Calculated properties

* Pt₂PbGa₂ (P6₃/mmc), lattice fixed to that of Pt₂PbSi₂: PBEsol density of states within about 0.2 eV of the Fermi level 0.343 states/eV per atom
* ZrNiAs (Cmcm), -1.6% biaxial strain in the (001) plane: rev-vdW-DF2 density of states within about 0.2 eV of the Fermi level 0.777 states/eV per atom, energy relative to the unstrained cell 4.759 meV/atom, mean in-plane stress, positive in tension -2.789 GPa
* Sc₂TiZnN (P4/mmm), -4.5% [001] uniaxial strain: HSE06 density of states within about 0.2 eV of the Fermi level 0.335 states/eV per atom
* AgZn₅ (Cmmm), -0.75% [010] uniaxial strain: r2SCAN+rVV10 density of states within about 0.2 eV of the Fermi level 0.273 states/eV per atom, energy relative to the unstrained cell 0.284 meV/atom, uniaxial stress, positive in tension -0.860 GPa
* In₄NAs₃ (P3m1), +2% [0001] uniaxial strain: LDA density of states within about 0.2 eV of the Fermi level 0.121 states/eV per atom
* Sc2O (P-3m1): SCAN+rVV10 density of states within about 0.2 eV of the Fermi level 0.888 states/eV per atom, mean Fermi velocity 2.721 10⁵ m/s
* Mn₃Co₂ (C2/c): HSEsol density of states within about 0.2 eV of the Fermi level 0.854 states/eV per atom
* MgInSnSb (P4mm), lattice fixed to that of MgInSnBi: WC (remark: doubtful) density of states within about 0.2 eV of the Fermi level 0.412 states/eV per atom
* ordered LuW₀.₅Mo₀.₅ (P4mm), -3% biaxial (100) strain at constant perpendicular cell length: optPBE-vdW density of states within about 0.2 eV of the Fermi level 0.812 states/eV per atom, mean Fermi velocity 3.498 10⁵ m/s
* MoRu₃Ni₂ (Amm2), uniaxial [100] strain of +2%, laterally clamped: PBEsol density of states within about 0.2 eV of the Fermi level 1.065 states/eV per atom, energy relative to the unstrained cell 7.995 meV/atom, uniaxial stress, positive in tension 10.07 GPa
* ZrTa₃Pt₂Ge₄ (Cm): LDA density of states within about 0.2 eV of the Fermi level 0.381 states/eV per atom
* Co₃AgAl₄ (P4/mmm): r2SCAN density of states within about 0.2 eV of the Fermi level 0.453 states/eV per atom
* Hf₂SnO (Fdd2), at 6 gigapascals: r2SCAN+SOC density of states within about 0.2 eV of the Fermi level 0.229 states/eV per atom
* NbVBr₆ (Fm3̄m), at 3 gigapascals: r2SCAN density of states within about 0.2 eV of the Fermi level 0.491 states/eV per atom, spin polarisation near the Fermi level -92.63 %, largest spin moment on one atom 2.507 μB
* Co₈Pt (I4/mmm): HLE17 density of states within about 0.2 eV of the Fermi level 0.780 states/eV per atom, spin polarisation near the Fermi level -73.30 %, largest spin moment on one atom 1.774 μB
* Y₆In₂O (Fm3̄m): TM density of states within about 0.2 eV of the Fermi level 0.919 states/eV per atom